Computed values

TM gives a neutral Cs-site vacancy in rhombohedral CsTlBr₂ (R-3m, rhombohedral) (28 atoms per supercell, pure elements as reference) (remark: doubtful: it includes the strain energy of another functional's geometry) a formation energy E_f of 4.28 eV.
PET-MAD-S 1.6 (machine-learned potential) predicts that a neutral H interstitial defect in rhombohedral Pt₃Ag₅ (R-3m, rhombohedral) (32-atom host supercell, Pt-rich regime) has a formation energy E_f of -0.26 eV.
MACE-MPA-0 (machine-learned potential) predicts that a neutral Li-site vacancy in hexagonal LiBaSb (P6₃/mmc, hexagonal) (24 atoms per supercell, pure elements as reference) has a formation energy E_f of 1.05 eV.
HSE06 gives a neutral Pd-site vacancy in tetragonal PdFeCl₄ (I-4, tetragonal) (24 atoms per supercell, pure elements as reference) (remark: doubtful: it includes the strain energy of another functional's geometry) a formation energy E_f of 1.27 eV.